- NiCu3Pd4Mn [Fmm2, #42]: hybrid DFT (HSE06) net spin moment 0.63 μB per atom